compound; space group; theory; bulk modulus [GPa]
tetragonal niobium vanadium oxide (NbVO₅); P4/nmm; PET-MAD-S 1.6 (machine-learned potential); 75
trigonal intermetallic Co₂AlGa₂; P3̄m1; DFT (PBEsol); 154
tetragonal intermetallic Cr₃FeCo₄; I4/mmm; MEAM (force field); 202
LaAgPb; P63mc; DFT (PBEsol); 66